| Formula | Symmetry | System | Method | Remark | Result |
|---|---|---|---|---|---|
| Ti4Si2CdSb5 | C2 | close pair | r²SCAN | - | density of states within about 0.4 eV of the Fermi energy 0.536 states/eV per atom; energy change ΔE on forming the pair from isolated defects 0.331 eV |
| Zn4Al | R-3m | - | vdW-DF3-opt1 | - | density of states within about 0.2 eV of the Fermi energy 0.286 states/eV per atom |
| YAgS2(11-20) surface | P3m1 | 10.0 Å film | vdW-DF3-opt1 | - | computed minimum direct band gap 2.157 eV |
| ScFe2GeC | Cmcm | - | r²SCAN | - | density of states within about 0.4 eV of the Fermi energy 0.518 states/eV per atom; spin polarisation near the Fermi level -5.45 %; G_H 70.48 GPa; Young's modulus (Voigt–Reuss–Hill average) 185.2 GPa; maximum local spin moment 1.127 Bohr magnetons; isotropic Poisson ratio (VRH) 0.314 |
| TiS | P63/mmc | - | TM | - | density of states within about 0.4 eV of the Fermi energy 0.607 states/eV per atom |
| BaCa2Mg2In2 | R-3m | point defect Pb_In, 1 in 8 | r2SCAN+SOC | - | density of states within about 0.4 eV of the Fermi energy 0.446 states/eV per atom |
| La5AgS8 | I-4 | neutral point defect V_S (site 2 of 2), 28-atom cell | RS-DDH | - | computed largest gap near E_F 1.812 eV; computed gap between the highest occupied and lowest unoccupied levels 1.812 eV |
| Co3Ga2Sn2 | C2/m | - | HSE | - | magnetic moment 0.4 μB per atom |
| La2NiSn4(110) surface | Amm2 | 6.4 Å film | HSE | doubtful: it includes the strain energy of another functional's geometry | γ_surf 0.9 J/m² |
| HgTl2SnI4 | C2/m | neutral point defect He_i, 24-atom cell | r²SCAN | - | largest displacement of a host atom 0.879 Å |
| stannite Cu2HgSnTe4 | - | - | HSE | - | formation enthalpy -0.3 eV per atom |
| Ta2Ir2AlSb(110) surface | I-42d | 10.7 Å film | HSEsol | doubtful: it includes the strain energy of another functional's geometry | γ_surf 2.6 J/m² |
| Ti5AuIn4(101) surface | P4/mmm | 11.7 Å film | GGA-PBEsol | - | density of states within about 0.2 eV of the Fermi energy 1.004 states/eV per atom |
| Ga5NAs4 | Imm2 | neutral point defect V_Ga (next to 1 N), 30-atom cell, from the pure elements | OFR2 | doubtful: it includes the strain energy of another functional's geometry | energy of formation 3.4 eV |
| Sc4C2SSe | P-6m2 | - | OFR2 | - | density of states within about 0.2 eV of the Fermi energy 0.070 states/eV per atom |
| Ba4SnGe3O12 | P1 | - | DFT-LDA | doubtful: it includes the strain energy of another functional's geometry | formation enthalpy -2.6 eV per atom |
| As2SO2 | C2 | - | DD-RSH-CAM | - | computed band gap E_g 3.9 eV |
| La2ZnO2 | I4/mmm | neutral point defect V_O, 25-atom cell, from the pure elements | HSE | doubtful: it includes the strain energy of another functional's geometry | energy of formation 6.0 eV |
| Ca2FeO3Br | P4/nmm | sheet, 1 layer | rVV10 | not the ground state | work function φ 5.1 eV |
| SrCu3Si2 | P63/mmc | - | r2SCAN+D3(BJ) | - | formation enthalpy -0.2 eV per atom |
| Cd2Hg3Se3Te2 | Cm | point defect Br_Se (site 3 of 3), 1 in 9 | GGA-PBEsol | doubtful | ΔE_sub -0.3 eV |
| Ni4AgIn | F-43m | neutral point defect Ag_In, 24-atom cell | r²SCAN | doubtful | average outward breathing displacement of the defect's nearest neighbours -0.006 Å; largest displacement of a host atom 0.054 Å |
| La2ZnGa2 | C2/m | neutral point defect Ga_i, 30-atom cell, from the pure elements | HSE | doubtful: it includes the strain energy of another functional's geometry | energy of formation 0.6 eV |
| silver antimony ditelluride | P-3m1 | neutral point defect V_Te (next to 6 Sb), 36-atom cell, from the pure elements | HSE | doubtful: it includes the strain energy of another functional's geometry | energy of formation -1.0 eV |